Computed values

Q: What does DFT-PBEsol give for the band of the umbrella of SiH3 bonded to O (one mode per cell) at the reacting site after the step O-H* + SiH3(NiPr2) → O-SiH3* + HNiPr2 on a-SiO2 with 4.1 surface OH sites per nm² (1.5 nm² per periodic cell) (remark: not checked against measurements; one small patch, and a learned potential made the glass; the product may have lower forms; rough, from few k-points)?
A: The per-cell infrared absorption intensity summed over x and y in the surface plane is 400 km/mol.

Task: estimate the r2SCAN+rVV10 result for the band of the twist of BH2 bonded to two Si (mixed with the wag of H bonded to B and Si; one mode per cell) at the reacting site after the step B2H6(g) → BH3* + BH3(g) (at the two atoms of one dimer (bare Si and bare Si)) on H/Si(001)-(2×1) (fully covered apart from the reacting sites) (2.4 nm² per periodic cell) (remark: not checked against measurements; the product may have lower forms).
Answer: I_IR per cell (E ⊥ surface) 0.0 km/mol

Q: What does DFT-PBEsol give for the band of the skeletal bend at N bonded to two C and Si (mixed with the torsion of CH3 bonded to C; skeletal bend at CH2 bonded to C and N; the lower in wavenumber of 2 such; one mode per cell) at the reacting site before the step O-H* + O-SiH2(NEt2)* → (O)2SiH2* + HNEt2 (earlier: SiH2(NEt2)2 binds at O-H and loses NEt2 as HNEt2) on a-InGaZnO4 with 6.9 surface OH sites per nm² (1.2 nm² per periodic cell) (remark: not checked against measurements; one small patch, and a learned potential made the glass)?
A: The I_IR per cell (E ⊥ surface) is 0.0 km/mol.

Task: estimate the rev-vdW-DF2 result for the band of the rock of NH2 bonded to Si (mixed with the antisymmetric Si-N stretch of NH bonded to two Si; 4 modes per cell) at the reacting site before the step N-H* + HfCl4 → N-HfCl3* + HCl on β-Si3N4(0001) functionalized with NH2 at 6.0/nm² and NH at 6.0/nm² (1.5 nm² per periodic cell) (remark: not checked against measurements; less sure, as it couples to atoms that were held).
Answer: I_IR per cell (E ⊥ surface) 9.9 km/mol